LaVOSe2 in #12 / DFT (r2SCAN) / mean Bader basin volume (La) 19.4 Å³ / mean Bader basin volume (V) 10.3 Å³ / mean Bader basin volume (O) 12.8 Å³ / mean Bader basin volume (Se) 27.3 Å³
NiPd6Cu2 in #69 / DFT (r2SCAN) / quadrupole coupling size (Cu) 4.39 MHz / highest NQR line (Cu) 2.29 MHz
Bi2Te3 on ZrS2 / r2SCAN+rVV10 with HSE06 band edges (remark: this method failed a lab check: barrier for holes) / hole barrier from the lower sheet into the upper -1.302 eV
La5AuTe4 in #87 / r2SCAN+rVV10 / field gradient Vzz (Au) -22.5 ×10²¹ V/m² / field gradient's asymmetry (Au) 0.00 / quadrupole coupling size (Au) 298 MHz / highest NQR line (Au) 149 MHz
NbAu in #67, Mössbauer signal from 197Au nuclei / DFT (r2SCAN) / quadrupole splitting (Au) 0.49 mm/s / field gradient Vzz (Au) 4.59 ×10²¹ V/m² / field gradient's asymmetry (Au) 0.24
RbUOsO6 in Imma, 189Os Mössbauer spectrum / DFT (r2SCAN) / quadrupole coupling (Os) -13.49 mm/s / field gradient Vzz (Os) -18.9 ×10²¹ V/m² / field gradient's asymmetry (Os) 0.12
ScTiIr2 in #123 / DFT (r2SCAN) / field gradient Vzz (Ir) 8.03 ×10²¹ V/m² / field gradient's asymmetry (Ir) 0.00 / quadrupole coupling size (Ir) 158 MHz / highest NQR line (Ir) 79.2 MHz
LuAu4 in #87 / DFT (r2SCAN) / width of hyperbolic range 0.00 eV
polonium dioxide (PoO2) in #225, niobium-for-polonium substitution / r2SCAN with HSE06 band edges / transition level above valence band (+1/0) 2.58 eV / transition level below conduction band (+1/0) 0.00 eV
MgTi4 in Immm / r2SCAN+SOC / magnetic anisotropy constant 0.014 MJ/m³ / magnetic anisotropy energy 0.0039 meV per magnetic atom
FePtAl2 in #123 / r2SCAN+SOC / orbital moments (spins along c, Fe) 0.062 μB / orbital moments (spins along a, Fe) 0.049 μB
CoIr in #187 / DFT (r2SCAN) / quadrupole coupling size (Ir) 8.82 MHz / highest NQR line (Ir) 4.41 MHz
BaPdTe in I41md / r2SCAN+SOC (remark: The undoped crystal's own electrons and holes change the coefficient by 10 μV/K or more up to 10¹⁸ per cm³ at 600 K and up to 10¹⁹ at 900 K, and the second set's often at heavier doping and lower temperature too. Those values hang on the gap, and on giving electrons and holes the same relaxation time. r2SCAN usually makes a gap too narrow. HSE06 gives these bands a gap of 1.08 eV) / undoped conductivity over relaxation time (a, 300 K) 1.3e-05 ×10¹⁸ per Ω m s
Y2HfInN in P4/mmm / DFT (r2SCAN) / field gradient Vzz (In) -6.43 ×10²¹ V/m² / field gradient's asymmetry (In) 0.00 / quadrupole coupling size (In) 120 MHz / highest NQR line (In) 20.0 MHz / field gradient Vzz (N) -2.22 ×10²¹ V/m² / field gradient's asymmetry (N) 0.00
Ta(110) on LiAlO2(100) (γ-LiAlO2 structure) / r2SCAN+rVV10 (remark: this method failed a lab check: a work of adhesion's change between two substrates) / work of separation 1.64 J/m² / work of adhesion (at most twice the metal's surface energy) 1.64 J/m²
CaLa2Ni2Pt7 in #166 / DFT (r2SCAN) / quadrupole coupling size (La) 1.88 MHz / highest NQR line (La) 0.404 MHz
RbTlHg2Cl8 in #2 / r2SCAN+rVV10 / field gradient Vzz (Hg) -46.3 ×10²¹ V/m² / field gradient's asymmetry (Hg) 0.37 / quadrupole coupling size (Hg) 434 MHz / highest NQR line (Hg) 222 MHz
PTO (PbTiO3) in #15, chlorine-for-oxygen substitution, Wyckoff position 8f (0.14, 0.22, 0.85), at the chemical potential limit most favorable to the defect / r2SCAN with HSE06 band edges / formation energy with Fermi level in mid gap 0.43 eV
Sr4Nb2O9 in #176, titanium-for-niobium substitution / r2SCAN with HSE06 band edges (remark: further charges may be stable) / transition level above valence band (+1/-1) 1.41 eV / transition level below conduction band (+1/-1) 4.00 eV
CaV4O10 in Pmm2 / DFT (r2SCAN) / states at Fermi level 0.21 per eV per atom / unenhanced Sommerfeld coefficient 7.7 mJ/(mol K²) / density 3.48 g/cm³
double perovskite Ba2MgUO6 / r2SCAN+SOC (remark: The undoped crystal's own electrons and holes change the coefficient by 10 μV/K or more up to 10¹⁸ per cm³ at 900 K, and the second set's often at heavier doping and lower temperature too. Those values hang on the gap, and on giving electrons and holes the same relaxation time. r2SCAN usually makes a gap too narrow. HSE06 gives these bands a gap of 3.63 eV; The electrons are so heavy that they may hop rather than move in bands, which the calculation assumes) / undoped carriers of each sign (900 K) 2.1e+16 per cm³
TlDySe2 in #166, antisite selenium on the thallium sublattice / hybrid DFT (HSE06) (remark: 4f levels left out) / transition level above valence band (0/-1) 0.00 eV / transition level below conduction band (0/-1) 1.70 eV / transition level above valence band (-1/-3) 1.05 eV / transition level below conduction band (-1/-3) 0.65 eV
O-In-Ga-Zn glass (14.3 at.% In, 14.3 at.% Ga and 14.3 at.% Zn, balance O), copper-for-gallium substitution, mean value for the sites sampled / hybrid DFT (HSE06) (remark: this method failed its lab check; a learned potential made the glass) / effective correlation energy U (charge -1) 2.28 eV
S0.666Sb0.16Si0.1Te0.074 glass / hybrid DFT (HSE06) (remark: a learned potential made the glass; the network and its density may be an artifact of the potential) / calculated gap without tail states 2.503 eV